DFT results

Task: estimate the GGA-PBEsol result for cubic Mg$_6$HfO$_8$ in Fm-3m, No. 225 (constrained to the Mg$_6$GeO$_8$ lattice).
Answer: calculated smallest valence-to-conduction band gap at the same k-point 4.828 eV